## hydrogenated amorphous silicon carbonitride (SiCN:H) with 39% H (modelled as Si36N22C28H54), reaction Si-N + NH3 → Si-NH2 + H-N of one molecule with one Si-N bond, at one 1.77 Å bond picked for a low transition state, with the attacked Si bonded to 3 N and 1 C, and the leaving N to 3 Si at angles of 118° and 122° to the bond
r2SCAN on r2SCAN+rVV10 geometries results
remark: barely checked against measurements; the glass is a bond-switching model; probably about 0.2 eV too low, to judge by coupled cluster on molecules
transition state energy ETS (referenced to the free gas and pristine glass): 1.05 eV
ΔE‡ relative to the molecule's lowest minimum beside the bond: 1.26 eV